crystal & symmetry & case & method & remark & energy of substitution [eV] \\
\hline
Ru₆CoAg & P4/mmm & point defect Au_{Ag}, site fraction 1/4 & LDA & doubtful: it includes the strain energy of another functional's geometry & -0.7 \\